r2SCAN+rVV10 predicts that ZrCl4 adsorbed on bare diamond(100), with symmetric dimers (2×1) (coverage 0.99 per nm², intact) (remark: partly dissociated, with a bond stretched by over 18%) has a shortest Zr(adsorbate)-C(surface) bond length of 2.23 angstrom, a shortest Cl(adsorbate)-C(surface) bond length of 1.82 angstrom and a maximum change in Zr–Cl bond length upon adsorption of 0.443 angstrom.